Calculated properties

* rock-salt sodium bromide, +2% [001] uniaxial strain: PBE static permittivity 7.4 [experiment: unstrained NaBr (Fm-3m): static permittivity = 5.99 (bulk)]
* TiSi$_{2}$C$_{3}$ in #186: PBE (remark: doubtful) static permittivity 16.6
* SrTiO$_{3}$ (strontium titanium trioxide) in #160, +2.25% (11$\bar{2}$0) biaxial strain, out-of-plane dimension fixed: PBE (remark: doubtful: the cells may differ in a second way, such as a distortion that only some of them made, so their differences needn't come from the stated change) static permittivity 69.4 [experiment: unstrained SrTiO3 (cubic, Pm-3m): static permittivity = 300]
* ordered Hf$_{0.5}$Zr$_{0.5}$O$_{2}$ in #119, under +4.5% shear between [110] and [001]: r2SCAN static permittivity 13.9 [experiment: Hf0.5Zr0.5O2 (alloy): static permittivity = 61 (10 nm film, 1 kHz, zero bias, oxygen-deficient (0.1 s ozone dose), mixed orthorhombic/tetragonal, small-signal capacitance)]
* HgNa$_{4}$Sb$_{2}$ in #166: PBEsol (remark: doubtful) static permittivity 11.3
* ordered Ge$_{1.5}$Si$_{1.5}$N$_{4}$ in #5, +0.8% [001] uniaxial strain: PBEsol static permittivity 10.7
* Ca$_{2}$SrF$_{6}$ in #164, biaxial ε$_{∥}$ = -2.4%, (0001) plane: PBEsol static permittivity 7.6
* half-Heusler FeTaSb in #216: PBE+U static permittivity 37.3
* VGaRb$_{4}$F$_{12}$ in #164: PBEsol (remark: doubtful) static permittivity 6.8
* GaN (gallium mononitride), biaxial ε$_{∥}$ = -1.2%, (11$\bar{2}$0) plane: PBE static permittivity 10.6 [experiment: unstrained GaN (P63mc): static permittivity = 9 (300 K)]
* InZnScO$_{4}$ in #160, biaxial ε$_{∥}$ = +3%, (0001) plane: PBEsol static permittivity 14.7
* Zn$_{2}$Cd$_{3}$MgS$_{6}$ in #156: PBEsol static permittivity 9.1